{"formula": "MgHfV2O6", "sg": "P1", "xc": "r2SCAN+U", "electron effective mass [m_e]": 21.00}
{"formula": "Fe3Cr2Sb(PO4)6", "sg": "P1", "xc": "r2SCAN+U", "effective density of valence states at 300 K [per cm³]": 3.2e+20, "distance to the next valence band of its spin [eV]": 1.14, "distance to the valence top of the other spin [eV]": 0.43}
{"formula": "NaBi3O4Br2", "sg": "Amm2", "xc": "DFT (r2SCAN)", "field gradient Vzz (Na) [×10²¹ V/m²]": 0.78, "field gradient's asymmetry (Na)": 0.09, "quadrupole coupling size (Na) [MHz]": 1.95, "highest NQR line (Na) [MHz]": 0.978, "field gradient Vzz (O) [×10²¹ V/m²]": -6.86, "field gradient's asymmetry (O)": 0.27}
{"formula": "Eu3Ir4Ge4", "sg": "I-43m", "xc": "DFT (r2SCAN)", "states at Fermi level with spin-orbit coupling [per eV per atom]": 1.02}
{"formula": "SrZn13", "sg": "Fm-3c", "xc": "DFT (r2SCAN)", "mean Bader charge (Sr) [e]": 1.39, "mean Bader charge (Zn) [e]": -0.11}
{"formula": "Ca2Pd3AlSi4", "sg": "P-4m2", "xc": "DFT (r2SCAN)", "electrons per atom (filled shells, Pd 4d)": 9.3, "band centre from the Fermi level (filled shells, Pd 4d) [eV]": -4.12, "electrons per atom (filled shells, Al 3p)": 2.3, "band centre from the Fermi level (filled shells, Al 3p) [eV]": -4.27, "electrons per atom (filled shells, Si 3p)": 3.1, "band centre from the Fermi level (filled shells, Si 3p) [eV]": -3.32}
{"formula": "SrAg2Al10", "sg": "Fmmm", "xc": "DFT (r2SCAN)", "mean Bader basin volume (Sr) [Å³]": 18.6, "mean Bader basin volume (Ag) [Å³]": 22.6, "mean Bader basin volume (Al) [Å³]": 17.2}
{"formula": "YSi3", "sg": "Cmcm", "xc": "DFT (r2SCAN)", "resistivity times mean free path along worst axis [×10⁻¹⁶ Ω m²]": 41.7}